DFT results

crystal	case	theory	remark	Al 2p3/2 binding energy (referenced to the vacuum level of the adsorbate-free surface, calibrated to one measured line) [eV]
pristine α-Al₂O₃(0001)	surface Al atom (bonded to 5 O; 1.4 Å below the adsorbate-free surface's top heavy atom) beside reacted Ta(NMe2)5 (split into C8H24N4Ta (on Al and O) and C2H6N (on Al)), adsorbed at a surface density of 0.73 × 10¹⁴ per cm²	HSE06 ΔSCF on r2SCAN+rVV10 geometries	its lab check passed, but had no case like this; its calibration, in a metal, may not carry over; other products may be lower	78.52